DFT results

Hf6SiGe5 in #5 was studied in r2SCAN, where its formation enthalpy equals -0.7 eV per atom.
ZrS2O6 in #164 was studied in r²SCAN+D3(BJ), where its formation enthalpy equals -2.1 eV per atom.
Within HSE06, Fe2ReSi3 in #65 (using the MnFe2Si3 cell parameters) is found to have a computed band gap E_g of 0.0 eV.
hafnium silicon telluride (HfSiTe) in #129 was studied in PET-MAD-S 1.6 (machine-learned potential), where its incompressibility equals 40 GPa.
Within r2SCAN, AlGa5Sb3As3 in #156 is found to have a formation enthalpy of -0.3 eV per atom.
TiCdCl6 in #148 was studied in HSE06, where its computed band gap E_g equals 3.0 eV.
Within HSE03, CuCoO4 in #109 (at p = 4 GPa) is found to have a magnetic moment of 0.4 μ_B/atom.
Ti3Sb4 in #139 was studied in HSE06, where its computed band gap E_g equals 0.0 eV.
Al2GaSc3N6 in #8 was studied in AM05, where its computed band gap E_g equals 2.3 eV.
AuBa2N in #160 was studied in r²SCAN+D3(BJ) (remark: doubtful: it includes the strain energy of another functional's geometry), where its relative energy vs. the R-3m polymorph equals 2.25 meV atom⁻¹.
CsKMoOF5 in Imm2 (+2% biaxial strain in the (010) plane) was studied in HSE06, where its longest Cs bond length in the first coordination shell equals 3.433 Å and its out-of-plane strain normal to (010) equals -1.217 %.
Within PBEsol, ordered Sr0.25Ca0.75Cu in #156 is found to have an atomic volume of 27 Å^3/atom.